Computed values

Li3SnBi2 [P4/mmm] by r2SCAN+rVV10 → density 6.83 g/cm³, energy above competing phases 49 meV/atom, cohesive energy 2.61 eV/atom, states at Fermi level 0.31 per eV per atom